DFT results

1. shorted metal-ferroelectric-metal structure of Pca2_1 Hf0.5Zr0.5O2(001) with V(111) as top and bottom electrodes, 8 cation planes thick, ordered alloy, bcc V strained to fit the film, abrupt single-domain model, polarization counted from cubic fluorite, planes counted from the interface that the polarization points away from: r2SCAN+rVV10 (remark: not checked against measurements; an electrode reconstructed) density of states at the Fermi level in cation plane 1 0.17 per eV per cation, density of states at the Fermi level in cation plane 2 0.015 per eV per cation, density of states at the Fermi level in cation plane 3 0.0011 per eV per cation, density of states at the Fermi level in cation plane 4 0.00011 per eV per cation, density of states at the Fermi level in cation plane 5 0.00015 per eV per cation, density of states at the Fermi level in cation plane 6 0.0014 per eV per cation